{"compound": "rhombohedral LaYSbTe", "space_group": "R3m", "system": "substitutional Bi on the Sb site, substituted fraction x = 1/7", "method": "r²SCAN-L", "density of states within about 0.4 eV of the Fermi level [states/eV per atom]": 0.474}
{"compound": "trigonal Ga3N2As", "space_group": "P3m1", "system": "neutral N monovacancy (site 3 of 4), 36-atom supercell, elemental reference states", "method": "HSE06", "remark": "doubtful: it includes the strain energy of another functional's geometry", "formation energy [eV]": 3.01}
{"compound": "B2 ScZn(110) surface", "system": "film thickness 7.0 Å", "method": "PBEsol", "surface energy [J/m²]": 1.46}
{"compound": "rhombohedral MgY3Sc3Se8", "space_group": "R-3m", "system": "neutral Sc monovacancy, 30-atom supercell", "method": "HSE06", "density of states within about 0.4 eV of the Fermi level [states/eV per atom]": 0.218}
{"compound": "trigonal TlMnSbI6", "space_group": "P312", "system": "neutral Li in an interstitial position, 27-atom supercell, elemental reference states", "method": "SOGGA", "remark": "doubtful: it includes the strain energy of another functional's geometry", "formation energy [eV]": -0.78}
{"compound": "orthorhombic Nb12Al3Sn", "space_group": "Pmmm", "system": "neutral Al monovacancy (site 1 of 2), 32-atom supercell, elemental reference states", "method": "r2SCAN", "formation energy [eV]": 4.11}
{"compound": "Hf3Zr2Se10", "system": "neutral Se monovacancy (site 3 of 5) in a sheet, 30-atom supercell", "method": "MS1", "remark": "doubtful: the moment doesn't fit the electron count, so bands are partly filled on this k-mesh", "net spin moment of the cell [μB]": 0.671, "largest spin moment on one atom [μB]": 0.085}
{"compound": "orthorhombic MnCoGe(001) surface", "space_group": "Pnma", "system": "film thickness 3.5 Å", "method": "PBEsol", "net magnetic moment [μB per atom]": 1.48}
{"compound": "Na2ZnSiSe4", "space_group": "I-4", "system": "(100) surface, 13.3 Å film", "method": "HSE06", "computed band gap [eV]": 3.24}
{"compound": "orthorhombic CuSbS", "space_group": "Pnma", "method": "ωB97X", "remark": "doubtful", "computed widest gap near the Fermi level [eV]": 4.980, "computed gap between filled and empty levels [eV]": 4.980}
{"compound": "orthorhombic Zr2Ni2In", "space_group": "Cmmm", "method": "r2SCAN", "volume [Å³ per atom]": 17.6}
{"compound": "orthorhombic Nb2Ni2GeSi(010) surface", "space_group": "Pmc2_1", "system": "film thickness 14.2 Å", "method": "r2SCAN", "work function [eV]": 4.14}
{"compound": "tetragonal Hf8Sn(100) surface", "space_group": "I4/mmm", "system": "film thickness 9.5 Å", "method": "HSE06", "remark": "doubtful: it includes the strain energy of another functional's geometry", "surface energy [J/m²]": 2.15}
{"compound": "La6AgIn5", "system": "slab model of the (010) surface, ~8 Å thick ({110} of the parent cubic lattice), outermost In replaced by Sn", "method": "PBEsol", "work function [eV]": 3.43}
{"compound": "rhombohedral SrBi2Al2O7", "space_group": "R32", "system": "substitutional Si on the Al site, substituted fraction x = 1/8", "method": "HSE06", "remark": "doubtful", "net spin moment of the cell [μB]": 1}
{"compound": "triclinic LaMnAl11", "space_group": "P-1", "method": "HSE03", "density of states within about 0.4 eV of the Fermi level [states/eV per atom]": 0.393}
{"compound": "Rb2PdF3Br", "space_group": "Amm2", "system": "(110) surface, 3.6 Å film", "method": "HSE06", "remark": "doubtful: the cells may differ in a second way, such as a distortion that only some of them made, so their differences needn't come from the stated change", "surface energy [J/m²]": 0.11}
{"compound": "hexagonal VWPt6", "space_group": "P-6m2", "system": "neutral H in an interstitial position, 24-atom supercell", "method": "r2SCAN", "density of states within about 0.4 eV of the Fermi level [states/eV per atom]": 0.702}
{"compound": "orthorhombic RuPdGaAl", "space_group": "Pmmm", "system": "neutral Pd monovacancy, 32-atom supercell, elemental reference states", "method": "PBEsol", "formation energy [eV]": 1.48}
{"compound": "InBi", "space_group": "P4/nmm", "system": "(101) surface, 6.9 Å film", "method": "HSE06", "remark": "doubtful", "density of states within about 0.2 eV of the Fermi level [states/eV per atom]": 0.138}
{"compound": "δ′-dititanium nitride(101) surface", "system": "film thickness 14.9 Å", "method": "SG4", "work function [eV]": 2.70}
{"compound": "tetragonal Pd9Al2Bi", "space_group": "P4/mmm", "system": "substitutional Ni on the Pd site (site 1 of 4), substituted fraction x = 1/36", "method": "r2SCAN", "lattice constant a [Å]": 3.950, "lattice constant c [Å]": 11.77, "mean distance from the doped site to its 12 nearest neighbours [Å]": 2.838, "change in volume per atom [%]": -0.611}
{"compound": "orthorhombic Zr8Zn4In3Ga", "space_group": "Immm", "method": "PBEsol", "mean distance from Ga to its 12 nearest neighbours [Å]": 2.970}
{"compound": "orthorhombic Rh3Co4", "space_group": "Imm2", "method": "PBEsol", "lattice constant a [Å]": 2.592, "lattice constant b [Å]": 3.563, "lattice constant c [Å]": 18.03, "density [g/cm³]": 10.86, "mean distance to the nearest neighbour [Å]": 2.478, "mean distance from Rh to its 12 nearest neighbours [Å]": 2.587}
{"compound": "Cs2PbCl2Br2", "space_group": "I4/mmm", "method": "DD-r²SCANH", "computed band gap [eV]": 4.62}
{"compound": "MnNi3Te4", "space_group": "P-43m", "method": "r2SCAN", "remark": "not the ground state", "density of states within about 0.4 eV of the Fermi level [states/eV per atom]": 0.801, "spin polarisation near the Fermi level [%]": 9.76, "largest spin moment on one atom [μB]": 3.691}
{"compound": "Cd8S4SeTe3", "space_group": "Pm", "system": "P substituting for S (site 2 of 4), 1 in 8", "method": "r2SCAN", "substitution energy [eV]": 2.05}
{"compound": "TaRuGe", "space_group": "P-6m2", "system": "(11-20) surface, 10.6 Å film", "method": "HSE06", "computed band gap [eV]": 0.00}
{"compound": "monoclinic Al5Ga3P4As4", "space_group": "Cm", "method": "LDA", "hole mass (harmonic mean over directions) [m_e]": 0.286}
{"compound": "cubic gallium nitride", "system": "substitutional W on the Ga site, substituted fraction x = 1/16", "method": "r2SCAN", "substitution energy [eV]": 4.40}
{"compound": "monoclinic HfO2", "space_group": "P21/c", "system": "Y substituting for Hf, 25% Y", "method": "LDA", "remark": "doubtful: the moment doesn't fit the electron count, so bands are partly filled on this k-mesh", "net spin moment of the cell [μB]": 0.726, "largest spin moment on one atom [μB]": 0.113}
{"compound": "tetragonal HfTaGe(001) surface", "space_group": "P4/nmm", "system": "film thickness 22.2 Å", "method": "r²SCAN+SOC", "density of states within about 0.2 eV of the Fermi level [states/eV per atom]": 0.634}